Calculated properties

Fe9Mo3Co2 (Amm2), at 10 GPa by DFT-PBEsol => density of states within about 0.4 eV of the Fermi energy 1.086 states/eV per atom, spin polarisation in the vicinity of the Fermi level -17.20 %, largest atomic spin magnetic moment 2.362 Bohr magnetons
ordered Sn1.5Si2Ge2.5C (R3m) by DFT-r2SCAN => density of states within about 0.4 eV of the Fermi energy 0.146 states/eV per atom